Task: estimate the r2SCAN+rVV10 result for the (0001) surface of PaZr2 [P-6m2].
Answer: work function φ 3.41 eV

Q: What does DFT (r2SCAN) give for KTaWO<sub>6</sub> [Ima2, no. 46]?
A: The shear modulus is 54 GPa and the elastic modulus is 135 GPa.

Task: estimate the r2SCAN+rVV10 result for Pd<sub>4</sub>AuIn [C2/m, no. 12].
Answer: ρ<sub>calc</sub> 12.92 g/cm³, E<sub>hull</sub> (compound itself excluded from the hull) 17 meV per atom, cohesive energy E<sub>c</sub> 4.40 eV/atom and density of states at the Fermi energy 0.38 per eV per atom

Q: What does DFT (r2SCAN) give for the (40-3) facet of Pd<sub>5</sub>Bi<sub>2</sub> [C2/m, no. 12]?
A: The work function φ is 4.30 eV.

Experiment gives ZnSe0.5Te0.5 (alloy, F-43m) a band gap of 2.12 eV.
Q: What does DFT (r2SCAN) give for Zn<sub>2</sub>TeSe [R3m, no. 160]?
A: The computed band-gap energy is 1.02 eV.

Q: What does r2SCANh give for Cu<sub>16</sub>Mo<sub>8</sub>O<sub>31</sub>S [P1, no. 1]?
A: The net magnetization is 0.00 Bohr magnetons per atom.

Q: What does DFT (r2SCAN) give for the (20-21) surface of U2Al [P6/mmm]?
A: The surface energy γ is 1.40 J m⁻².

Task: estimate the DFT (r2SCAN) result for ZrVMo [Imma, no. 74].
Answer: E<sub>form</sub> -0.10 eV/atom

Q: What does DFT (r2SCAN) give for LiMgPdGa [F-43m]?
A: The shear modulus is 40 GPa and the elastic modulus is 103 GPa.

Task: estimate the DFT (r2SCAN) result for the (201) facet of Y<sub>3</sub>Pt<sub>5</sub>Cu<sub>2</sub> [P4/mbm, no. 127].
Answer: surface energy γ 1.51 J m⁻²

Task: estimate the r2SCAN+rVV10 result for Cu<sub>2</sub>AuInBi<sub>2</sub> [Cmcm, no. 63].
Answer: ρ<sub>calc</sub> 10.98 g/cm³, E<sub>hull</sub> (compound itself excluded from the hull) 127 meV per atom, cohesive energy E<sub>c</sub> 3.26 eV/atom and density of states at the Fermi energy 0.27 per eV per atom

Task: estimate the the study of a defect (r2SCAN+rVV10, against HSE06's band edges) result for a Mg substitutional on In (Mg<sub>In</sub>) in In<sub>7</sub>AlAs<sub>8</sub> [F-43m, no. 216].
Answer: formation energy of the defect with the Fermi level at mid-gap, under growth conditions that favour it 0.52 eV

Q: What does r2SCAN+rVV10 give for the (0001) facet of SiSe<sub>2</sub> [P-3m1, no. 164]?
A: The ionization potential is 5.95 eV.

Q: What does the study of adsorption in HSE06+D4 (starting from r2SCAN's structures) give for the (210) facet of SrGa<sub>2</sub>As<sub>2</sub> [P2/m, no. 10]?
A: The E<sub>ads</sub> of CO (HSE06+D4) is -0.40 eV.

Experimentally, CdSiP2 (I-42d) has a bulk modulus of 97 GPa (chalcopyrite).
Q: What does DFT (r2SCAN) give for chalcopyrite CdSiP<sub>2</sub>?
A: The bulk modulus B is 83 GPa.

In the lab, Si3N4 (phase not stated) shows a mean surface energy of 1.8 J/m² (clean powder).
Q: What does DFT (r2SCAN) give for the (21-31) facet of alpha-Si<sub>3</sub>N<sub>4</sub> (remark: may be polar)?
A: The surface energy γ is 3.02 J m⁻².